Computed values

GaP in P42/mnm
functional: r²SCAN
calculated smallest valence-to-conduction band gap at the same k-point: 1.640 eV
lab value: GaP (F-43m): smallest direct gap 2.78 eV (298 K, at zone centre)